r2SCAN ΔSCF on r2SCAN+rVV10 geometries predicts that a C atom (bonded to O and Co; C-O 1.18 Å, C-Co 1.67 Å) of intact adsorbed CoCp(CO)2 on fluorinated (1̄11) surface of monoclinic HfO₂ with 18.3 F atoms per nm² (coverage = 0.76/nm2) (remark: its lab check passed, but had no case like this; the surface is metastable, as it has a lower form; a bond of the surface opens; less sure, as electrons probably drifted into a level that the hole pulls down) has a C 1s core-level binding energy (CLBE, from the surface's pre-adsorption vacuum level, aligned to one measured peak) of 293.12 eV. PBEsol ΔSCF on r2SCAN+rVV10 geometries predicts that a C atom (in CH3; bonded to 3 H, and to Pt of the surface; one of 3 alike) of the adsorbed product of the step AlMe2* → AlMe* + Me* (earlier: AlMe3 monomer dissociates at its bond to Me) on adsorbate-free Pt(111) (coverage = 0.94/nm2) (remark: its lab check passed, but had no case like this; one Me had left the Al atom beforehand, which the equation doesn't show; the program warned about the relaxation's electronic state; the product may have lower forms) has a C 1s BE (vs. EF, one-point calibration to experiment) of 282.95 eV. r2SCAN ΔSCF on r2SCAN+rVV10 geometries gives a C atom (bonded to H, 2 C and Zr; one of 5 alike) of intact adsorbed ZrCp(NMe2)3 on amorphous Al₂O₃ with 7.2 OH groups/nm² (coverage = 0.45/nm2) (remark: its lab check passed, but had no case like this; one small patch, and a learned potential made the glass; the surface is metastable, as it has a lower form; at best metastable, as a reacted form is lower; a bond of the surface opens) a C 1s core-level binding energy (CLBE, from the surface's pre-adsorption vacuum level, aligned to one measured peak) of 290.25 eV. PBEsol ΔSCF on r2SCAN+rVV10 geometries predicts that a C atom (in C4H9O; bonded to 3 H and C; one of 3 alike) of reacted tBuOH (split into C4H9O (on Zr) and H (on O)) on bare m-ZrO₂(1̄11) surface (coverage = 0.75/nm2) (remark: its lab check passed, but had no case like this; other products may be lower) has a C 1s core-level binding energy (CLBE, from the surface's pre-adsorption vacuum level, aligned to one measured peak) of 289.67 eV. r2SCAN ΔSCF on r2SCAN+rVV10 geometries gives a C atom (in C6H13O3V; bonded to H, O and 2 C) of the adsorbed product of the step O-VO(OiPr)2* + H → O-VO(OiPr)(OCMe2)* + H2 (earlier: VO(OiPr)3 binds at O-H and loses OiPr as iPrOH) on α-cristobalite SiO₂(101) surface with 4.9 single silanol groups per nm² (coverage = 0.61/nm2) (remark: its lab check passed, but had no case like this; the product may have lower forms) a C 1s core-level binding energy (CLBE, from the surface's pre-adsorption vacuum level, aligned to one measured peak) of 291.50 eV. HSE06 ΔSCF on r2SCAN+rVV10 geometries gives a C atom (in C12H33N4Zr; bonded to 3 H and N; C-N 1.44 Å; one of 3 alike) of reacted Zr(NEtMe)4 (turned into C12H33N4Zr (with H from the slab, on O)) on OH/NH-terminated β-Si₃N₄(0001) with 6.0 OH nm⁻² and 6.0 NH nm⁻² (coverage = 0.67/nm2) (remark: its lab check passed, but had no case like this; the surface is metastable, as it has a lower form; other products may be lower) a C 1s core-level binding energy (CLBE, from the surface's pre-adsorption vacuum level, aligned to one measured peak) of 290.74 eV. HSE06 ΔSCF on r2SCAN+rVV10 geometries predicts that a C atom (bonded to 3 H and N; C-N 1.51 Å) of intact adsorbed SiMe3(NMe2) on AlN (0001) face with adsorbed fluorine (F/top-layer Al atomic ratio = 0.75) (coverage = 1.00/nm2) (remark: its lab check passed, but had no case like this; the slab has an unscreened polarization field; the slab's own field lowers the top's lines by roughly 0.55 eV against the substrate's; a bond of the surface opens) has a C 1s core-level binding energy (CLBE, from the surface's pre-adsorption vacuum level, aligned to one measured peak) of 291.63 eV. HSE06 ΔSCF on r2SCAN+rVV10 geometries gives a C atom (in C9H24HfN3; bonded to 3 H and C; one of 3 alike) of the adsorbed product of the step O-H* + Hf(NEtMe)4 → O-Hf(NEtMe)3* + HNEtMe on hydroxylated w-ZnO(101̄0), 3.0 OH_t + 3.0 OH_b + 3.0 H₂O per nm² (coverage = 0.75/nm2) (remark: its lab check passed, but had no case like this; the product may have lower forms) a C 1s core-level binding energy (CLBE, from the surface's pre-adsorption vacuum level, aligned to one measured peak) of 289.16 eV. RPBE ΔSCF on r2SCAN+rVV10 geometries predicts that a C atom (in C5H5; bonded to H and 2 C, and to Rh of the surface; one of 5 alike) of reacted RuCp2 (split into C5H5Ru (on Rh) and C5H5 (on Rh)) on adsorbate-free Rh(111) (coverage = 1.01/nm2) (remark: its lab check passed, but had no case like this; other products may be lower) has a C 1s BE (vs. EF, one-point calibration to experiment) of 284.20 eV. HSE06 ΔSCF on r2SCAN+rVV10 geometries gives a C atom (in C4H9O; bonded to 3 H and C; one of 3 alike) of the adsorbed product of the step OH* + tBuOH → OtBu* + H2O on hydroxylated anatase TiO2(001), with 4.7 terminal OH per nm² (coverage 0.78 per nm²) (remark: the real surface's full reconstruction is left out; the product may have lower forms) a C 1s core-level binding energy (CLBE, from the surface's pre-adsorption vacuum level, aligned to one measured peak) of 289.87 eV. RPBE ΔSCF on r2SCAN+rVV10 geometries gives a C atom (bonded to O and Co, and to Ta of the surface; one of 4 alike) of intact adsorbed dicobalt hexacarbonyl tert-butylacetylene on clean, distorted cubic TaN(100) surface (coverage = 0.65/nm2) (remark: its lab check passed, but had no case like this; the thin slab distorts; the surface is metastable, as it has a lower form; a lower magnetic state wasn't used; partly dissociated, with a bond stretched by over 18%; the slab is probably too thin, so it may be 0.4 eV off) a C 1s BE (vs. EF, one-point calibration to experiment) of 284.90 eV. r2SCAN ΔSCF on r2SCAN+rVV10 geometries gives a C atom (bonded to H, 2 C and Hf; one of 7 alike) of intact adsorbed Hf(MeCp)2Me(OMe) on adsorbate-free Mo(110) (coverage = 0.65/nm2) (remark: its lab check passed, but had no case like this; partly dissociated, with a bond stretched by over 18%; at best metastable, as a reacted form is lower) a C 1s BE (vs. EF, one-point calibration to experiment) of 284.77 eV. RPBE ΔSCF on r2SCAN+rVV10 geometries gives a C atom (bonded to O and 2 C, and to Ru of the surface; C-O 1.39 Å, C-C 1.46 to 1.51 Å, C-surface Ru 2.32 Å; one of 2 alike) of intact adsorbed Ru(acac)3 on bare Ru(0001) (coverage 0.63 per nm²) (remark: its lab check passed, but had no case like this; partly dissociated, with a bond stretched by over 18%) a C 1s BE (vs. EF, one-point calibration to experiment) of 285.23 eV. r2SCAN ΔSCF on r2SCAN+rVV10 geometries gives a C atom (bonded to O and 2 C, and to Ge of the surface) of intact adsorbed acetone on bare Ge(100) in the p(2×2) buckled-dimer reconstruction (coverage = 0.78/nm2) a C 1s core-level binding energy (CLBE, from the surface's pre-adsorption vacuum level, aligned to one measured peak) of 289.91 eV. r2SCAN ΔSCF on r2SCAN+rVV10 geometries predicts that a C atom (bonded to 3 H and O; C-O 1.42 Å; one of 2 alike) of intact adsorbed Al(OMe)3 on adsorbate-free Cu(111) (coverage = 1.14/nm2) (remark: its lab check passed, but had no case like this) has a C 1s BE (vs. EF, one-point calibration to experiment) of 285.76 eV. RPBE ΔSCF on r2SCAN+rVV10 geometries gives a C atom (in CH3; bonded to 3 H, and to 3 W of the surface) of the adsorbed product of the step GaMe3 → GaMe2* + Me* on bare W(110) (coverage 0.88 per nm²) (remark: its lab check passed, but had no case like this; the product may have lower forms) a C 1s BE (vs. EF, one-point calibration to experiment) of 284.51 eV. HSE06 ΔSCF on r2SCAN+rVV10 geometries predicts that a C atom (bonded to 3 H and C; one of 6 alike) of intact adsorbed W(NtBu)2(NMe2)2 on bare (100) face of MgO (coverage = 0.57/nm2) (remark: its lab check passed, but had no case like this) has a C 1s core-level binding energy (CLBE, from the surface's pre-adsorption vacuum level, aligned to one measured peak) of 289.24 eV. HSE06 ΔSCF on r2SCAN+rVV10 geometries predicts that a C atom (in C2H5; bonded to 2 H and C, and to O of the surface) of reacted AlEt3 (split into C4H10Al (on Cu and O) and C2H5O (with O from the slab, with no bond to the surface)) on bare (111) face of Cu₂O (coverage = 0.81/nm2) (remark: its lab check passed, but had no case like this; another termination may be more stable; the surface is metastable, as it has a lower form; other products may be lower; less sure, as electrons probably drifted into a level that the hole pulls down) has a C 1s core-level binding energy (CLBE, from the surface's pre-adsorption vacuum level, aligned to one measured peak) of 291.82 eV. r2SCAN ΔSCF on r2SCAN+rVV10 geometries predicts that a C atom (bonded to 3 H and B) of intact adsorbed BMe3 on bare TiN(100) (coverage 0.86 per nm²) (remark: its lab check passed, but had no case like this; the hole is probably overscreened in this small cell) has a C 1s BE (vs. EF, one-point calibration to experiment) of 284.74 eV. HSE06 ΔSCF on r2SCAN+rVV10 geometries predicts that a surface C atom (bonded to 3 C, and to Cl of the adsorbate; 0.1 Å above the adsorbate-free surface's top heavy atom) beside reacted SiCl4 (split into Cl3Si (on C) and Cl (on C)) on bare diamond(100), with symmetric dimers (2×1) (coverage = 0.99/nm2) (remark: its lab check passed, but had no case like this; other products may be lower) has a C 1s core-level binding energy (CLBE, from the surface's pre-adsorption vacuum level, aligned to one measured peak) of 292.09 eV and a ΔBE(C 1s) vs. the substrate peak of 1.09 eV.